Calculated properties

Formula; Space group; Method; Shear modulus μ [GPa]; E-modulus [GPa]; Poisson's ratio (μ); Mass per unit volume [g/cm³]; Bulk modulus of elasticity [GPa]; Universal anisotropic index
Sc4Ag2ZnGa; R-3m; DFT-r2SCAN; 35.6; 94.0; 0.32; 5.69; 86.8; 2.0
BaRhTeO6; P312; DFT-r2SCAN; 39.1; 104; 0.32; 5.58; 91.9; 1.1
K2Ag2ThTe4; C2/m; r2SCAN+rVV10; 15.0; 38.4; 0.28; 5.93; 29.0; 0.44
Nb14FePt; P4/mmm; DFT-r2SCAN; 61.2; 165; 0.35; 9.28; 182; 0.21